Simulation summary

We ran ωB97M(2)//PBE0-D3(BJ) on the gas-phase reaction Pb(NEt2)2 → Pb(NHEt)(NEt2) + C2H4 (remark: not checked against measurements) and found that its activation enthalpy at 298 K (one step) is 239.3 kJ/mol.